{"formula": "densified glassy SiO₂", "case": "one HCl molecule, at one cell's bottleneck, in a ring of 9 Si and 9 O atoms, centred 1.99 Å from the nearest atom of the undisturbed glass, closest contact H to O 1.51 Å, at the transition state", "xc": "r2SCAN+rVV10", "remark": "the glass is a bond-switching model; for the intact gas, which may also react with the glass; the top is approximate, as no saddle converged", "highest harmonic frequency of the guest (host atoms fixed) [1/cm]": 2030, "2nd highest harmonic eigenfrequency of the guest with the glass immobilised [1/cm]": 1020, "3rd highest guest harmonic frequency in the frozen-host approximation [1/cm]": 660, "ω_harm of the guest (4th highest mode, fixed host) [1/cm]": 320, "ω_harm of the guest (5th highest mode, fixed host) [1/cm]": 250}
{"formula": "amorphous Ga-Zn oxide (Ga:Zn = 1:1)", "case": "metal with a share of the trapped electrons at an O vacancy (charge 0)", "xc": "LAK on r2SCAN geometries", "remark": "such values missed their lab check; a learned potential made the glass", "magnitude of the strongest ⁷¹Ga NMR quadrupolar coupling C_Q among 10 such Ga sites [MHz]": 39.0, "standard deviation (1σ) of the magnitude of the ⁷¹Ga quadrupolar coupling constant C_Q over 10 sites where that atom is Ga [MHz]": 7.6}
{"formula": "wurtzite-phase Al₀.₆₇Sc₀.₃₃N (0001) layer between two grounded Nb-terminated NbN (111) contacts", "case": "8 cation planes thick, ordered alloy with zigzag chains of the rarer cation, rock-salt NbN strained to fit the film, abrupt single-domain model, at the interface that the polarization points away from", "xc": "r2SCAN+rVV10", "remark": "not checked against measurements; the electrode is strained by up to 5.0%", "d(outermost film cations–first electrode plane) [Å]": 2.60, "first-layer buckling of the electrode [Å]": 0.04, "areal Bader charge density of the nearer half of the electrode [e/nm²]": 4.00, "mean Bader charge q_Bader of the film's outermost N [e]": -2.10, "z(outermost N) − z(outermost cations) in the film (z pointing outward) [Å]": 0.54}
{"formula": "zinc-blende BN", "case": "Sb atom occupying a B lattice site, charge +1, 1 unpaired electron", "xc": "r2SCAN meta-GGA", "Sb self-force constant along the softest principal axis [eV/Å²]": 37.4, "Sb self-force constant in the principal direction of intermediate stiffness [eV/Å²]": 51.7, "on-site IFC of Sb (stiffest axis) [eV/Å²]": 51.7}
{"formula": "orthorhombic Hf₀.₅Zr₀.₅O₂(100)/amorphous SiO₂ stack", "case": "O atom (bonded to 1 Si at 1.61 Å and 1 Zr at 2.06 Å with an angle of 122°; 2.5 Å from the defect's centre; 0.5 Å into the amorphous SiO2 from the interface) at an O vacancy (charge -2; 1.8 Å into the orthorhombic Hf0.5Zr0.5O2 from the interface) in a stack", "xc": "PBEsol ΔSCF on HSE06 geometries", "remark": "atoms' shifts narrowly missed their lab check; one small model of the interface; the alloy is an ordered stand-in; includes this model's interface dipole", "core-level O 1s binding-energy shift (relative to the mean line inside the orthorhombic Hf0.5Zr0.5O2 without the defect) [eV]": -0.78, "initial-state part of the O 1s shift (relative to the mean line inside the orthorhombic Hf0.5Zr0.5O2 without the defect) [eV]": -1.26, "final-state relaxation contribution to the O 1s binding energy shift relative to the average for atoms inside pristine orthorhombic Hf₀.₅Zr₀.₅O₂ [eV]": 0.48}
{"formula": "β-Si3N4(0001) with 6.0 NH2 and 6.0 NH per nm²", "case": "reaction N-SiH(NMe2)2* + H → N-SiH(NMe2)(NMeCH2)* + H2 (hydrogen abstraction by a radical; following N-H* + SiH(NMe2)3 → N-SiH(NMe2)2* + HNMe2; the grafted Si is bonded to one NH of the surface), 1.50 nm² cell", "xc": "r2SCAN+rVV10", "d(H–H) at the TS (bond formed) [Å]": 1.17, "d(C–H) at the TS (bond cleaved) [Å]": 1.21, "lower bound on the imaginary frequency of the transition state [1/cm]": 437}
{"formula": "amorphous InGaZnO4 (cooled at 270 K/ps)", "case": "H atom (of a hydroxyl; nearest O at 0.968 and 2.54 Å; its O has Zn at 2.01 Å (which has 4 O), Zn at 2.06 Å (4 O), In at 2.34 Å (6 O)) at interstitial H (charge -1; as a hydroxyl; nearest metals Zn at 2.6 Å, Zn at 2.7 Å, Zn at 2.8 Å, In at 2.9 Å and In at 3.3 Å)", "xc": "r2SCAN meta-GGA", "remark": "such values missed their lab check, which had only other elements; a learned potential made the glass; metals trap two of the electrons, and in HSE06 such forms are almost never as stable as charge +1; includes a lasting rearrangement of the glass", "²H quadrupole coupling constant C_Q [MHz]": 0.292, "quadrupolar asymmetry": 0.04}
{"formula": "AlN", "case": "C atom occupying a N lattice site neighboring a B atom occupying an Al lattice site, in its lowest form at each charge", "xc": "r2SCAN meta-GGA", "remark": "not checked against measurements", "lowest diagonal component of the elastic dipole tensor in its principal axes, for charge state -1 and a Fermi level at the valence band edge (positive if it swells the crystal) [eV]": -13.6, "middle eigenvalue of the elastic dipole tensor, charge state -1, EF at the valence band maximum (positive for lattice expansion) [eV]": -4.2, "highest principal component of the elastic dipole tensor, P_max (charge state -1, Fermi level at the valence band maximum, positive for expansion of the host) [eV]": -3.2}
{"formula": "NbSi₂", "sg": "P6₂22", "case": "off-center O on the Si site", "xc": "PBEsol + defect scattering theory", "remark": "not checked against measurements", "direction-averaged residual resistivity per atomic percent in the dilute limit [μΩ cm per at.%]": 68.6}
{"formula": "W", "sg": "Im-3m", "case": "V on W's site at the top of the slip by 1/2[1-11] on (110)", "xc": "r2SCAN meta-GGA", "remark": "not checked against measurements", "ΔE_seg (site adjacent to the fault plane, nearest position, negative = segregation favored) [eV]": 0.030, "minimum segregation energy among sites near the fault, negative if attractive [eV]": 0.022, "change in fault energy per 1% of sites, estimated for a dilute random solid solution [mJ/m²]": 4.1}
{"formula": "the aqueous equilibrium [Cu(H2O)6]²⁺ + C5H5N ⇌ [Cu(C5H5N)(H2O)4]²⁺ + 2 H2O", "case": "ligand, in any protonation state: pyridine", "xc": "ωB97M-V/SMD//B3LYP-D4 with no outer waters", "remark": "this method missed its lab check; the method's mean absolute error on like measurements is 8.1 log units", "log stability constant (log₁₀ K) at 25 °C": 4.3, "ΔG° of reaction at 25 °C [kJ/mol]": -24.5}
{"formula": "GaAs", "case": "interstitial As, in its lowest form at each charge", "xc": "HSE06 hybrid DFT", "relaxation volume of the defect with charge 0 [Å3]": 26.4, "(dE_f/dε_∥)_min over orientations, (001) biaxial strain, tension positive, q = 0 [meV/%]": -147, "biaxial strain coefficient of the defect formation energy ((001) plane, tensile positive), highest value over all orientations, charge state 0 [meV/%]": -116, "dE_f/dε for uniaxial stress ∥ [110] (ε > 0 in tension, q = 0, min. over orientations) [meV/%]": -107, "highest slope of formation energy vs. tensile strain among defect orientations, uniaxial stress along [110], charge 0 [meV/%]": -6}
{"formula": "ferroelectric orthorhombic HfO₂", "case": "H interstitial defect neighboring a Hf vacancy defect, in its lowest form at each charge", "xc": "HSE06 hybrid DFT", "remark": "not checked against measurements", "(3-/1-) transition level above the valence band [eV]": 1.72, "d(ET − EV)/dp, -1/-3 level [meV/GPa]": 8, "pressure coefficient of the energy separation from the (-1/-3) level up to the CBM [meV/GPa]": 0}
{"formula": "Mo₃Al", "sg": "Pm3̄n", "case": "freestanding (100) thin film (t = 0.68 nm), 5 atomic layers, both faces Al/Mo-terminated, 300 K, current along the more conductive in-plane <100> axis", "xc": "RPBE on rescaled r2SCAN geometries", "remark": "not checked against measurements; functionals differ widely on its moments", "ballistic conductance normalised to width [G₀/nm]": 7.44, "G_ballistic/A [×10¹⁵ S/m²]": 0.840, "ratio of ballistic conductance per cross-sectional area to that of the bulk": 1.49, "fraction of bulk conductivity at the same constant scattering time": 1.62}
{"formula": "[Ba(C₅H₇O₂)(H₂O)₇]⁺(aq)", "case": "distorted tricapped trigonal prismatic, singlet, ligand bound by 2 carbonyl O; ligand, in any protonation state: acetylacetonate", "xc": "B3LYP-D4/C-PCM with no outer waters", "highest ν_harm [1/cm]": 3848}
{"formula": "amorphous phase of In-Ga-Zn-O with 1:4:1 cation stoichiometry", "case": "O atom (of those within 4 Å) whose 1s level changes most at an O vacancy (charge +2)", "xc": "r2SCAN ΔSCF", "remark": "not checked against measurements; a learned potential made the glass; some sites include a lasting rearrangement of the glass", "O 1s XPS BE shift variability between sites (1 SD, n = 8) [eV]": 0.59}
{"formula": "a free-standing (0001) film of 8 cation layers cut from α (corundum, R-3c) Al2O3", "case": "indexed on a 4.8 × 4.8 × 13.0 Å cell, with 1 H2O taken up on each face per 20 Å² cell", "xc": "one-shot HSE06 on r2SCAN+rVV10 orbitals and geometries", "remark": "not checked against measurements; sensitive to the arrangement of H; the k-mesh can miss a band edge", "IP (average of both sides) [eV]": 8.41, "electron affinity averaged over both surfaces [eV]": 1.52, "theoretical VBM–CBM gap (counting any surface states) [eV]": 6.90}
{"formula": "F_i defect in amorphous In-Ga-Zn oxide, cation ratio In:Ga:Zn = 1:1:2", "case": "at a site where it rests at charge -1 as a fluoride ion, with F bonded to In at 2.14 Å, In at 2.17 Å, Fermi level at the conduction band minimum, against ½F2", "xc": "HISS", "remark": "a learned potential made the glass; not checked against measurements; one site in one model", "E_f (q = -1) [eV]": -4.13}
{"formula": "the reaction MoO2Cl2* + AlH3* → AlH3Cl* + MoO2Cl* on Mo(110)", "xc": "optB88-vdW//rev-vdW-DF2", "remark": "the same calculation in rev-vdW-DF2 missed its lab check; only an estimate, as no saddle converged", "activation energy Ea (reference: reactants adsorbed separately) [eV]": 1.57}
{"formula": "aqueous-phase reaction of HO₂⁻ with the silicon cluster model SiH(SiH₃)₂-SiH₃ that breaks the Si–Si bond but not the O–O bond", "case": "3 further explicit waters, etchant at 1 mol/L, an alternative to the lowest path found, associative path", "xc": "ωB97M-V/C-PCM//B3LYP-D4", "remark": "this method missed its lab check", "ΔG‡(25 °C, largest rise from reactants or any earlier minimum) [kJ/mol]": 78.2}
{"formula": "a free-standing (011) film of 8 cation layers cut from polar orthorhombic (Pca21) ZrO2", "case": "polar axis c, with 3 H2O taken up on each face and 1 × (H⁺ taken off on the positive face and H⁺ added on the negative face) per 38 Å² cell", "xc": "LDA on r2SCAN+rVV10 geometries", "remark": "not checked against measurements; some molecules are loosely bound and turn easily; sensitive to the arrangement of H", "vacuum level difference between the polar faces (positive minus negative) [eV]": -0.30}
{"formula": "HfO₂/SiO₂ (La-doped) on Si(001)", "case": "O atom (bonded to 2 Si at 1.64 to 1.71 Å and 1 La at 2.67 Å; at the SiO2/HfO2 interface nearest the channel's upper face) in a stack", "xc": "HSE06 hybrid DFT", "remark": "one small model of the interface", "IAO partial charge on O in the ground state [e]": -0.88}
{"formula": "gas-phase electron-impact dissociative ionization GaH₂(NH₂) + e⁻ → NH₂⁺ + GaH₂ + 2e⁻", "xc": "PBE0-D3(BJ)//ωB97X-D3(BJ)", "remark": "not checked against measurements", "thermodynamic energy threshold E_thr at 0 K [eV]": 14.95}
{"formula": "clean RuAl(110) slab", "case": "Cl atom (bonded to P, and to Ru of the surface) of intact adsorbed PCl3, coverage 1.00 per nm²", "xc": "RPBE ΔSCF on r2SCAN+rVV10 geometries", "remark": "its lab check passed, but had no case like this; at best metastable, as a reacted form is lower", "EB(Cl 2p3/2) (EF = 0, calibrated to one experimental line) [eV]": 198.81}
{"formula": "CH₂CHCHCHO on the (0001) surface of ruthenium", "xc": "optB88-vdW//rev-vdW-DF2", "remark": "the same calculation in rev-vdW-DF2 missed its lab check", "formation energy (gas-phase references: CH₄, H₂O, H₂) [eV]": 2.85}
{"formula": "gaseous AlMe3(OMe2)", "case": "name: (dimethyl ether)trimethylaluminium", "xc": "ωB97M-V//ωB97X-D3(BJ)", "remark": "not checked against measurements; spin-contaminated", "VDE of the anion (dissociated into weakly bound fragments) [eV]": 4.15}
{"formula": "β-Ga2O3 (C2/m) with Zr on 8.33% of the Ga sites (3.2×10²¹ cm⁻³)", "case": "periodic array of neutral dopants, site beside 6 O, at the undoped r2SCAN lattice", "xc": "r2SCAN meta-GGA", "remark": "the same calculation in HSE06 missed its lab check", "spin-orbit-induced relative change in m*_opt of the undoped host at equivalent rigid-band electron doping [%]": 0.0}
{"formula": "TaSi₂", "sg": "P6₂22", "case": "Au impurity, rich limits set by the pure elements or spontaneous vacancies, ignoring other compounds", "xc": "PBEsol on r2SCAN geometries", "remark": "the same calculation in r2SCAN missed its lab check; this route is in doubt", "Ta-rich equilibrium activation enthalpy of diffusion via V_Ta, with its most stable site as the zero of energy [eV]": 11.44, "activation energy for Ta-vacancy-mediated diffusion at equilibrium under Si-rich conditions, referenced to the most stable site [eV]": 7.08}
{"formula": "gas-phase dissociative electron attachment e⁻ + Hdmpd → (CH3)2CCHC(CH2)2 + H⁻", "case": "parent molecule: 2,4-dimethyl-1,3-pentadiene", "xc": "ωB97M-V//ωB97X-D3(BJ)", "remark": "not checked against measurements", "thermodynamic energy threshold E_thr at 0 K [eV]": 3.00}
{"formula": "reaction SiF(OSiH₃)₃ + H₂O₂ → HF + Si(OOH)(OSiH₃)₃ in aqueous solution", "case": "undissociated molecules at 1 mol/L in pure water, no explicit solvent", "xc": "ωB97M-V/SMD//B3LYP-D4", "remark": "checked against only a few measurements; the continuum hydrates HF too weakly", "reaction free energy at 25 °C [kJ/mol]": 56.8, "electronic energy difference ΔEel (products minus reactants) [kJ/mol]": 51.8}
{"formula": "bare Si(100), with buckled dimers (p(2×2))", "case": "O atom (bonded to C; O-C 1.18 Å) of intact adsorbed Co(CO)3(NO), coverage 0.85 per nm²", "xc": "r2SCAN+rVV10", "height along the surface normal, measured from the adsorbate-free slab's topmost heavy atom [Å]": 1.9}
{"formula": "gas-phase reaction TeF2 → TeF + F", "xc": "a collision-limit estimate on ωB97M-V//PBE0-D3(BJ)", "remark": "not checked against measurements; spin-orbit coupling is treated only roughly", "upper bound on log10(k∞/s⁻¹) at 200 °C": -23.1, "upper bound on log10(k∞/s⁻¹) at 300 °C": -16.2, "upper bound on log10(k∞/s⁻¹) at 400 °C": -11.4}